formula; case; theory; remark; result
amorphous Ga2O3; "Ga atom (neighbours O at 1.82, 1.85, 1.85 and 1.91 Å; nearest metal Ga at 2.87 Å; 2.93 Å from the defect) at an O vacancy (charge +2; the missing O was bonded to 2 Ga; nearest metals Ga at 2.5 Å, Ga at 2.9 Å, Ga at 3.2 Å, Ga at 3.4 Å and Ga at 3.6 Å)"; HSE06 on r2SCAN geometries; "such values missed their lab check; a learned potential made the glass; includes a lasting rearrangement of the glass"; "⁷¹Ga quadrupolar coupling constant C_Q 27.3 MHz; asymmetry parameter of the nuclear quadrupole interaction 0.77"
amorphous Ga-Zn oxide (Ga:Zn = 5:1); "Ga atom (bonded to 4 O; 2.55 Å from the defect) at an O vacancy holding one H (charge +1; as H on metal; the missing O was bonded to 3 Ga; nearest metals Ga at 1.7 Å, Ga at 2.7 Å, Ga at 2.8 Å, Ga at 3.1 Å and Ga at 3.4 Å)"; DFT-r2SCAN; "such values missed their lab check; a learned potential made the glass; the sign means little, as η is near 1"; "⁷¹Ga quadrupolar coupling constant C_Q -19.7 MHz; asymmetry parameter of the nuclear quadrupole interaction 0.96"
a-GaZnO (Ga:Zn = 1:1); Ga atom (bonded to 4 O at 1.80 to 1.90 Å), melt-quench model no. 8, without defects; DFT-r2SCAN; "such values missed their lab check; a learned potential made the glass"; "⁷¹Ga quadrupolar coupling constant C_Q 21.0 MHz; asymmetry parameter of the nuclear quadrupole interaction 0.46"
amorphous In-Ga oxide (In:Ga = 1:5); "Ga atom (bonded to 4 O; 3.49 Å from the defect) at an O vacancy with one H 4.1 Å away (charge +1; as H on metal; the missing O was bonded to 3 Ga; the metals nearest to the vacant site are Ga at 2.2 Å, Ga at 2.6 Å, Ga at 2.9 Å, Ga at 3.1 Å and Ga at 3.1 Å)"; DFT-r2SCAN; "such values missed their lab check; a learned potential made the glass"; "⁷¹Ga quadrupolar coupling constant C_Q -19.0 MHz; asymmetry parameter of the nuclear quadrupole interaction 0.48"
a-GaZnO (Ga:Zn = 2:1); "Ga atom (bonded to 4 O; 3.68 Å from the defect) at an O vacancy (charge +2; the missing O was bonded to 2 Ga and 1 Zn; nearest metals Ga at 1.9 Å, Ga at 2.1 Å, Zn at 2.5 Å, Ga at 3.4 Å and Ga at 3.5 Å)"; DFT-r2SCAN; "such values missed their lab check; a learned potential made the glass"; "⁷¹Ga quadrupolar coupling constant C_Q 21.9 MHz; asymmetry parameter of the nuclear quadrupole interaction 0.63"
a-In–Ga–Zn–O with cation ratio In:Ga:Zn = 1:4:1; Ga atom (bonded to 4 O at 1.85 to 1.86 Å), melt-quench model no. 6, without defects; HSE06 on r2SCAN geometries; "such values missed their lab check; a learned potential made the glass"; ⁷¹Ga quadrupolar coupling constant C_Q -11.6 MHz